compound & space group & theory & mean electron effective mass [m_e] \\
\hline
ZnIn2GeN4 & I-42m & HSE06 with spin-orbit coupling where it matters, over all directions & 0.14 \\
RaGeS3 & P2_1/c, no. 14 & HSE06 with spin-orbit coupling where it matters, over all directions & 0.96 \\